Simulation summary

A-lanthanum oxide, N$_\text{O}$–Hf$_\text{La}$ complex, charge -2, at a 4-fold site of O, C1 but nearly Cs symmetry, local vibrational mode: the 2nd highest of 2, mainly a stretch of Hf-N by r2SCAN meta-GGA (remark: may lie within the host's longitudinal optical band) -> normalised kinetic energy distribution (KED) weight of the O atom contributing more to the mode out of 2 nearby 0.27, proportion of the vibrational mode's kinetic energy localised on the nitrogen of the defect 0.17, fraction of the mode's kinetic energy on a nearby O atom (smaller contribution of 2 such atoms) 0.17, fraction of the mode's kinetic energy on one O atom 2.84 Å from the defect N atom 0.12, kinetic energy fraction of the mode localized on a Hf neighbor at 2.02 Å from the defect N 0.04
wurtzite gallium nitride, F$_\text{i}$–Mg$_\text{Ga}$ complex, charge 0, Cs symmetry, local vibrational mode: the 2nd highest of 6, mostly of atoms other than the defect's F and Mg by r2SCAN meta-GGA (remark: may lie within the host's longitudinal optical band) -> fraction of the mode's kinetic energy on one N atom 2.02 Å from the defect Mg atom 0.59, fraction of the mode's kinetic energy on one N atom 1.99 Å from the defect Mg atom 0.07, fraction of the mode's kinetic energy on one N atom 1.98 Å from the defect Mg atom 0.06, fraction of the mode's kinetic energy on one N atom 2.37 Å from the defect Mg atom 0.02
ferroelectric orthorhombic hafnium oxide, O$_\text{i}$–Si$_\text{Hf}$ complex, charge +1, C1 symmetry, local vibrational mode: the only one, mainly a stretch of O-O by r2SCAN meta-GGA -> proportion of the vibrational mode's kinetic energy localised on the oxygen of the defect 0.50, fractional contribution to the kinetic energy of the mode from one oxygen atom located 1.34 Å from the defect oxygen 0.48
monoclinic ZrO2 (space group P21/c), C on O's site next to Y on Zr's site, charge 0, at a 3-fold site of O, C1 symmetry, local vibrational mode: the only one, mainly a stretch of O-C by r2SCAN meta-GGA -> proportion of the vibrational mode's kinetic energy localised on the carbon of the defect 0.66, fraction of the mode's kinetic energy on one O atom 1.45 Å from the defect C atom 0.30
zinc blende indium phosphide (space group F-43m), Vac$_\text{In}$–O$_\text{P}$ complex, charge -2, C3v symmetry, local vibrational mode: the 2nd highest of 2, in a phonon gap by r2SCAN meta-GGA (remark: the cell may be too small) -> proportion of the vibrational mode's kinetic energy localised on the oxygen of the defect 0.82, KE(In)/KE(mode) for In at 2.19 Å from defect O (maximum over 3 such atoms) 0.04, kinetic energy distribution (KED) fraction for the 2nd most contributing of 3 In atoms located 2.19 Å from the defect O 0.04, fraction of the mode's kinetic energy on an In atom 2.19 Å from the defect's O (3rd largest fraction among 3 such atoms) 0.04, angle of the mode eigenvector to a ⟨111⟩ axis at the defect's oxygen atom 0 °
bixbyite In2O3 (space group Ia-3), N on O's site next to Ti on In's site, charge +3, C1 symmetry, local vibrational mode: the highest of 2 found about its light atoms, mainly a stretch of O-N by r2SCAN meta-GGA -> proportion of the vibrational mode's kinetic energy localised on the nitrogen of the defect 0.53, fraction of the mode's kinetic energy on one O atom 1.36 Å from the defect N atom 0.46, angle of the mode eigenvector to a ⟨110⟩ axis at the defect's nitrogen atom 3 °
zinc blende aluminum arsenide, Si$_\text{Al}$–C$_\text{As}$ complex, charge 0, C3v symmetry, local vibrational mode: the 5th highest of 5 found about its light atoms, in a phonon gap by r2SCAN meta-GGA (remark: further local modes may be missing) -> fraction of the mode's kinetic energy on a nearby As atom (smaller contribution of 2 such atoms) 0.05, KE(As)/KE(mode) for As at 2.46 Å from defect Si (maximum over 3 such atoms) 0.04, kinetic energy distribution (KED) fraction for the 2nd most contributing of 3 As atoms located 2.46 Å from the defect Si 0.04, fraction of the mode's kinetic energy on an As atom 2.46 Å from the defect's Si (3rd largest fraction among 3 such atoms) 0.04, angle of the mode eigenvector to a ⟨111⟩ axis at the defect's silicon atom 1 °
β-gallium oxide, O$_\text{i}$–O$_\text{i}$ complex, charge 0, at a 3-fold site of O, C1 but nearly Cs symmetry, local vibrational mode: the 2nd highest of 2, mainly a stretch of O-O by r2SCAN meta-GGA -> fractional contribution to the kinetic energy of the mode from one oxygen atom located 1.47 Å from the defect oxygen 0.54, E$_{kin}$(atom)/E$_{kin}$(mode) for the other of the two O atoms in the defect 0.42
4H-SiC (space group P63mc), Cl on C's site next to P on C's site, 4H polytype, charge 0, Cs symmetry, local vibrational mode: the 3rd highest of 3, in a phonon gap by r2SCAN meta-GGA -> proportion of the vibrational mode's kinetic energy localised on the phosphorus of the defect 0.45, fraction of the mode's kinetic energy on a Si atom 2.12 Å from the defect's P atom (larger fraction of 2 such atoms) 0.24, lower of the kinetic energy distribution (KED) fractions for the 2 silicon atoms 2.12 Å from the defect's phosphorus 0.20, inclination to the c axis of the motion of the phosphorus atom in the defect 87 °
α-Al2O3 (space group R-3c), C on O's site next to Zn on Al's site, charge +2, C1 symmetry, local vibrational mode: the highest of 2 by r2SCAN meta-GGA -> proportion of the vibrational mode's kinetic energy localised on the carbon of the defect 0.65, fraction of the mode's kinetic energy on one O atom 1.43 Å from the defect C atom 0.17, fraction of the mode's kinetic energy on one O atom 1.44 Å from the defect C atom 0.14, inclination to the c axis of the motion of the carbon atom in the defect 11 °
2H-tungsten disulfide, N$_\text{S}$–N$_\text{S}$ complex, 2H polytype, at the measured lattice, charge 0, Cs symmetry, local vibrational mode: the 3rd highest of 8, shared by the defect's N and N by r2SCAN meta-GGA -> mode kinetic energy fraction on one of the two defect N atoms 0.47, E$_{kin}$(atom)/E$_{kin}$(mode) for the other of the two N atoms in the defect 0.45, tilt of the oscillation direction away from the c-axis for one of the two N atoms of the defect complex 42 °
zinc blende gallium arsenide, H$_\text{i}$–B$_\text{Ga}$ complex, charge +1, Cs symmetry, local vibrational mode: the 2nd highest of 6, shared by the defect's B and H by r2SCAN meta-GGA (remark: the structure may be metastable in r2SCAN) -> proportion of the vibrational mode's kinetic energy localised on the hydrogen of the defect 0.67, proportion of the vibrational mode's kinetic energy localised on the boron of the defect 0.30, angle of the mode eigenvector to a ⟨111⟩ axis at the defect's hydrogen atom 17 °
CuAu-I ordered InGaAs2 (space group P-4m2), C on As's site next to interstitial H, In and Ga in alternate (001) planes (the real alloy is mostly random), charge 0, Cs symmetry, local vibrational mode: the 5th highest of 6 by r2SCAN meta-GGA (remark: the structure may be metastable in r2SCAN) -> proportion of the vibrational mode's kinetic energy localised on the carbon of the defect 0.78, proportion of the vibrational mode's kinetic energy localised on the hydrogen of the defect 0.16, kinetic energy distribution (KED) fraction for the more strongly contributing of 2 In atoms located 2.21 Å from the defect C 0.03, fraction of the mode's kinetic energy on an In atom 2.21 Å from the defect's C (smaller fraction of 2 such atoms) 0.03, inclination to the c axis of the motion of the carbon atom in the defect 90 °
wurtzite zinc oxide, Si$_\text{Zn}$–Ag$_\text{Zn}$ complex, charge +1, C1 symmetry, local vibrational mode: the highest of 5, mainly a stretch of O-Si by r2SCAN meta-GGA -> fraction of the mode's kinetic energy on one O atom 1.63 Å from the defect Si atom 0.55, proportion of the vibrational mode's kinetic energy localised on the silicon of the defect 0.41, inclination to the c axis of the motion of the silicon atom in the defect 67 °
zinc blende ZnS, H$_\text{i}$–Vac$_\text{S}$ complex, charge +1, C2v symmetry, local vibrational mode: the 3rd highest of 3, a bend or wag of H across its bonds to Zn and Zn by r2SCAN meta-GGA -> proportion of the vibrational mode's kinetic energy localised on the hydrogen of the defect 0.98, angle of the mode eigenvector to a ⟨110⟩ axis at the defect's hydrogen atom 0 °
wurtzite aluminum nitride (space group P6$_{3}$mc), N$_\text{i}$–Y$_\text{Al}$ complex, charge -1, Cs symmetry, local vibrational mode: the highest of 2 by r2SCAN meta-GGA -> proportion of the vibrational mode's kinetic energy localised on the nitrogen of the defect 0.45, fractional contribution to the kinetic energy of the mode from one nitrogen atom located 1.49 Å from the defect nitrogen 0.45, fraction of the mode's kinetic energy on one Al atom 1.75 Å from the defect N atom 0.04, kinetic energy fraction of the mode localized on an Al atom near the defect 0.04, inclination to the c axis of the motion of the nitrogen atom in the defect 80 °
cubic BAs (space group F-43m), interstitial H, charge +1, Cs symmetry, local vibrational mode: the 3rd highest of 3, in a phonon gap by r2SCAN meta-GGA (remark: less sure, as it changed much with one k-point) -> kinetic energy fraction of the mode localized on a B neighbor at 1.26 Å from the defect H 0.50, proportion of the vibrational mode's kinetic energy localised on the hydrogen of the defect 0.21, normalised kinetic energy distribution (KED) weight of the As atom contributing more to the mode out of 2 nearby 0.09, fraction of the mode's kinetic energy on a nearby As atom (smaller contribution of 2 such atoms) 0.09, fraction of the mode's kinetic energy on one As atom 1.60 Å from the defect H atom 0.02, angle of the mode eigenvector to a ⟨111⟩ axis at the defect's hydrogen atom 26 °